Simulation summary

HISS gives Ca2RuNiGe2 [P-4m2, no. 115] an elastic constant C33 of 64.54 GPa, an elastic constant C44 of 43.94 GPa, a Poisson's ratio (Hill average) of 0.220, a longitudinal speed of sound in a polycrystal of 4.887 km/s, a transverse speed of sound in a polycrystal of 2.928 km/s and an elastic Debye temperature of 358.2 K.
HSEsol predicts that ordered Ba0.5Ca0.5ZnSi [P-3m1, no. 164] has an elastic constant C33 of 64.10 GPa, an elastic constant C44 of 42.07 GPa, a Poisson's ratio (Hill average) of 0.185, a longitudinal speed of sound in a polycrystal of 5.084 km/s, a transverse speed of sound in a polycrystal of 3.161 km/s and an elastic Debye temperature of 363.5 K.
HSE06 hybrid DFT gives Pd5Pt [P4/mmm] an elastic constant C33 of 236.2 GPa, an elastic constant C44 of 55.49 GPa, a Poisson's ratio (Hill average) of 0.396, a longitudinal speed of sound in a polycrystal of 4.293 km/s, a transverse speed of sound in a polycrystal of 1.784 km/s and an elastic Debye temperature of 244.1 K.
rVV10 predicts that WZr2S3Se3 [P3m1, no. 156] has an elastic constant C33 of 49.21 GPa, an elastic constant C44 of 13.54 GPa and a Poisson's ratio (Hill average) of 0.232.
DFT (PBEsol) gives CsK4CuO2Se [P4/mmm] an elastic constant C33 of 62.36 GPa, an elastic constant C44 of 6.30 GPa, a Poisson's ratio (Hill average) of 0.308, a longitudinal speed of sound in a polycrystal of 3.674 km/s, a transverse speed of sound in a polycrystal of 1.935 km/s and an elastic Debye temperature of 211.1 K.
DFT (PBEsol) gives CsYIn2Br6 [R3, no. 146] an elastic constant C33 of 12.79 GPa, an elastic constant C44 of 4.54 GPa, a Poisson's ratio (Hill average) of 0.427, a longitudinal speed of sound in a polycrystal of 1.982 km/s, a transverse speed of sound in a polycrystal of 0.705 km/s and an elastic Debye temperature of 70.13 K.
DFT (PBEsol) gives TaW3C2N2 [P3m1, no. 156] an elastic constant C33 of 862.2 GPa, an elastic constant C44 of 293.8 GPa, a Poisson's ratio (Hill average) of 0.240, a longitudinal speed of sound in a polycrystal of 6.700 km/s, a transverse speed of sound in a polycrystal of 3.918 km/s and an elastic Debye temperature of 593.9 K.
DFT-LDA predicts that LaY2Cu [P4mm, no. 99] has an elastic constant C33 of 62.53 GPa, an elastic constant C44 of 28.79 GPa, a Poisson's ratio (Hill average) of 0.307, a longitudinal speed of sound in a polycrystal of 3.597 km/s, a transverse speed of sound in a polycrystal of 1.897 km/s and an elastic Debye temperature of 213.8 K.
HSE06 hybrid DFT predicts that CaYAu2Ge2 [P-3m1, no. 164] has an elastic constant C33 of 68.24 GPa, an elastic constant C44 of 37.76 GPa, a Poisson's ratio (Hill average) of 0.272, a longitudinal speed of sound in a polycrystal of 3.815 km/s, a transverse speed of sound in a polycrystal of 2.134 km/s and an elastic Debye temperature of 253.6 K.
DFT (PBEsol) gives ScRhSi [P-62m, no. 189] an elastic constant C33 of 220.5 GPa, an elastic constant C44 of 106.6 GPa, a Poisson's ratio (Hill average) of 0.274, a longitudinal speed of sound in a polycrystal of 6.687 km/s, a transverse speed of sound in a polycrystal of 3.730 km/s and an elastic Debye temperature of 497.4 K.
vdW-DF3-opt2 predicts that MgAg2Te2 [P-3m1] has an elastic constant C33 of 93.68 GPa, an elastic constant C44 of 27.76 GPa, a Poisson's ratio (Hill average) of 0.329, a longitudinal speed of sound in a polycrystal of 3.486 km/s, a transverse speed of sound in a polycrystal of 1.758 km/s and an elastic Debye temperature of 200.6 K.
DFT (PBEsol) gives K3Nb2BiO9 [P-3m1, no. 164] an elastic constant C33 of 270.1 GPa, an elastic constant C44 of 127.3 GPa, a Poisson's ratio (Hill average) of 0.234, a longitudinal speed of sound in a polycrystal of 7.407 km/s, a transverse speed of sound in a polycrystal of 4.367 km/s and an elastic Debye temperature of 609.2 K.
DFT (PBEsol) gives Ti4Pt [R-3m, no. 166] an elastic constant C33 of 266.7 GPa, an elastic constant C44 of 66.03 GPa, a Poisson's ratio (Hill average) of 0.318, a longitudinal speed of sound in a polycrystal of 5.341 km/s, a transverse speed of sound in a polycrystal of 2.761 km/s and an elastic Debye temperature of 368.4 K.
DFT (PBEsol) gives NbTiN [P4/nmm, no. 129] an elastic constant C33 of 264.2 GPa, an elastic constant C44 of 68.20 GPa, a Drude plasma energy (mean over directions) of 5.188 eV, a Drude plasma energy (in the basal plane) of 6.238 eV, a Drude plasma energy (along c) of 1.711 eV and a resistivity times mean free path, ρλ (mean over directions) of 12.65 10⁻¹⁶ Ω m².
DFT (PBEsol) gives NaBaLaBr6 [P3] an elastic constant C33 of 44.43 GPa, an elastic constant C44 of 19.28 GPa, a Poisson's ratio (Hill average) of 0.302, a longitudinal speed of sound in a polycrystal of 3.203 km/s, a transverse speed of sound in a polycrystal of 1.705 km/s and an elastic Debye temperature of 183.5 K.
DFT (PBEsol) gives YNi2Ga [P6_3/mmc, no. 194] an elastic constant C33 of 126.7 GPa, an elastic constant C44 of 39.62 GPa, a Poisson's ratio (Hill average) of 0.300, a longitudinal speed of sound in a polycrystal of 4.813 km/s, a transverse speed of sound in a polycrystal of 2.571 km/s and an elastic Debye temperature of 340.1 K.
HSE06 hybrid DFT gives Ta5Mo [P-3m1, no. 164] an elastic constant C33 of 300.2 GPa, an elastic constant C44 of 82.82 GPa, a Poisson's ratio (Hill average) of 0.350, a longitudinal speed of sound in a polycrystal of 4.431 km/s, a transverse speed of sound in a polycrystal of 2.131 km/s and an elastic Debye temperature of 274.2 K.
DFT (PBEsol) predicts that HfGaAl [P4/nmm, no. 129] has an elastic constant C33 of 246.1 GPa, an elastic constant C44 of 27.18 GPa, a Drude plasma energy (mean over directions) of 4.045 eV, a Drude plasma energy (along c) of 4.446 eV, a resistivity times mean free path, ρλ (mean over directions) of 16.06 10⁻¹⁶ Ω m² and a resistivity times mean free path, ρλ (in the basal plane) of 17.79 10⁻¹⁶ Ω m².
DFT (PBEsol) gives La2YGa [P4/mmm, no. 123] an elastic constant C33 of 84.88 GPa, an elastic constant C44 of 36.89 GPa, a Drude plasma energy (mean over directions) of 4.001 eV, a Drude plasma energy (in the basal plane) of 4.032 eV, a Drude plasma energy (along c) of 3.940 eV and a resistivity times mean free path, ρλ (mean over directions) of 12.45 10⁻¹⁶ Ω m².
DFT (PBEsol) predicts that Mg2TiGeSe6 [R3, no. 146] has an elastic constant C33 of 86.71 GPa, an elastic constant C44 of 22.14 GPa, a Poisson's ratio (Hill average) of 0.361, a longitudinal speed of sound in a polycrystal of 4.283 km/s, a transverse speed of sound in a polycrystal of 1.997 km/s and an elastic Debye temperature of 238.3 K.
DFT (PBEsol) predicts that Sr2IrAgC [P4/mmm, no. 123] has an elastic constant C33 of 366.0 GPa, an elastic constant C44 of 17.89 GPa, a Drude plasma energy (mean over directions) of 4.255 eV, a Drude plasma energy (in the basal plane) of 2.231 eV, a Drude plasma energy (along c) of 6.660 eV and a resistivity times mean free path, ρλ (mean over directions) of 18.84 10⁻¹⁶ Ω m².
DFT (PBEsol) predicts that ordered Al0.5Ga0.5NbSb [P-4m2, no. 115] has an elastic constant C33 of 218.5 GPa, an elastic constant C44 of 92.20 GPa, a Poisson's ratio (Hill average) of 0.244, a longitudinal speed of sound in a polycrystal of 5.513 km/s, a transverse speed of sound in a polycrystal of 3.209 km/s and an elastic Debye temperature of 397.4 K.
DFT (PBEsol) gives NbWSi2C4 [P3m1, no. 156] an elastic constant C33 of 467.7 GPa, an elastic constant C44 of 13.42 GPa and a Poisson's ratio (Hill average) of 0.387.
HSE06 hybrid DFT predicts that Rb3YI6 [R-3, no. 148] has an elastic constant C33 of 10.87 GPa, an elastic constant C44 of 3.73 GPa, a Poisson's ratio (Hill average) of 0.333, a longitudinal speed of sound in a polycrystal of 1.952 km/s, a transverse speed of sound in a polycrystal of 0.977 km/s and an elastic Debye temperature of 87.16 K.
DFT (PBEsol) predicts that Mg2Pt3As [R-3m] has an elastic constant C33 of 283.5 GPa, an elastic constant C44 of 39.05 GPa, a Poisson's ratio (Hill average) of 0.325, a longitudinal speed of sound in a polycrystal of 4.468 km/s, a transverse speed of sound in a polycrystal of 2.275 km/s and an elastic Debye temperature of 297.5 K.
DFT (PBEsol) predicts that SrPt3P [I4mm, no. 107] has an elastic constant C33 of 250.5 GPa, an elastic constant C44 of 63.69 GPa, a Drude plasma energy (mean over directions) of 3.771 eV, a Drude plasma energy (in the basal plane) of 3.368 eV, a Drude plasma energy (along c) of 4.470 eV and a resistivity times mean free path, ρλ (mean over directions) of 12.73 10⁻¹⁶ Ω m².
DFT (PBEsol) gives NbRu2RhAl2 [P4mm, no. 99] an elastic constant C33 of 334.5 GPa, an elastic constant C44 of 105.3 GPa, a Drude plasma energy (mean over directions) of 4.233 eV, a Drude plasma energy (in the basal plane) of 4.748 eV, a Drude plasma energy (along c) of 2.943 eV and a resistivity times mean free path, ρλ (mean over directions) of 14.21 10⁻¹⁶ Ω m².
DFT (PBEsol) gives ordered CuIn0.5Al0.5Te2 [I-4, no. 82] an elastic constant C33 of 72.77 GPa, an elastic constant C44 of 31.12 GPa, a Poisson's ratio (Hill average) of 0.314, a longitudinal speed of sound in a polycrystal of 3.845 km/s, a transverse speed of sound in a polycrystal of 2.001 km/s and an elastic Debye temperature of 219.1 K.
HSE06 hybrid DFT gives Cd2Ni3Si [R-3m] an elastic constant C33 of 295.8 GPa, an elastic constant C44 of 59.21 GPa, a Poisson's ratio (Hill average) of 0.306, a longitudinal speed of sound in a polycrystal of 5.121 km/s, a transverse speed of sound in a polycrystal of 2.708 km/s and an elastic Debye temperature of 377.2 K.
DFT (PBEsol) predicts that Zr6Si2P [P-62m, no. 189] has an elastic constant C33 of 212.6 GPa, an elastic constant C44 of 93.07 GPa, a Poisson's ratio (Hill average) of 0.259, a longitudinal speed of sound in a polycrystal of 6.351 km/s, a transverse speed of sound in a polycrystal of 3.620 km/s and an elastic Debye temperature of 450.2 K.
DFT (PBEsol) gives Ti5NbC3N3 [P3m1, no. 156] an elastic constant C33 of 530.6 GPa, an elastic constant C44 of 216.0 GPa, a Poisson's ratio (Hill average) of 0.215, a longitudinal speed of sound in a polycrystal of 9.840 km/s, a transverse speed of sound in a polycrystal of 5.926 km/s and an elastic Debye temperature of 911.8 K.
DFT-LDA predicts that ordered MgS0.6Se0.4 [I-4m2, no. 119] has an elastic constant C33 of 67.93 GPa, an elastic constant C44 of 25.71 GPa, a Poisson's ratio (Hill average) of 0.356, a longitudinal speed of sound in a polycrystal of 5.535 km/s, a transverse speed of sound in a polycrystal of 2.619 km/s and an elastic Debye temperature of 305.4 K.